With DFT (r2SCAN), we obtain for orthorhombic RuAsP in Pmn2$_1$ an ε(0) of 30.1. Calculations on NASICON NaZr$_2$(PO$_4$)$_3$ with DFT (r2SCAN) yield an ε(0) of 9.3. Calculations on monoclinic Au$_2$In$_2$Se$_3$S in C2 with r2SCAN and r2SCAN+rVV10 yield an ε(0) of 12.7. With DFT (r2SCAN), we obtain for hexagonal Ba$_2$CuZn$_2$P$_3$ in P6$_3$/mmc an ε(0) of 19.9. With r2SCAN and r2SCAN+rVV10, we obtain for monoclinic ordered Cd$_{0.5}$Zn$_{0.5}$Te in Cm an ε(0) of 10.2. Calculations on orthorhombic Ag$_2$SnSe$_2$S in Cmc2$_1$ with r2SCAN and r2SCAN+rVV10 yield an ε(0) of 12.4. With DFT (r2SCAN), we obtain for BaCrO4 in P21/c an ε(0) of 8.9. With r2SCAN and HSE06, we obtain for monoclinic Sr$_6$MgRu$_2$O$_{12}$ in C2/m an ε(0) of 18.8. Calculations on Mn5CrO12 in C2/m with r2SCAN+U+rVV10 and HSE06 yield an ε(0) of 14.8. With DFT (r2SCAN), we obtain for La2GaN3 in C2/c an ε(0) of 37.9. With DFT (r2SCAN), we obtain for monoclinic SrZnTi$_2$O$_6$ in C2/c an ε(0) of 12.5. With DFT (r2SCAN), we obtain for CaAgP in Pnma an ε(0) of 19.4.